According to DFT (r2SCAN), gamma-eucryptite (LiAlSiO4) has a frequency of the highest polar LO mode of 1146 cm-1.